r²SCAN+rVV10 predicts that Nd4ZnTe3 (Cmmm) has a crystal elongation from the Wulff construction of 1.03, an equilibrium crystal shape (ECS) flatness of 1.049, a fractional area of the dominant set of symmetry-equivalent faces on the Wulff polyhedron of 67 %, a weighted surface energy γ̄ (Wulff shape) of 0.70 J/m² and a formation energy at a particle size of 5 nm of -1.163 eV per atom.

HSE06 hybrid DFT gives ZrSe2S (P21/m) a calculated band-gap energy of 1.3 eV.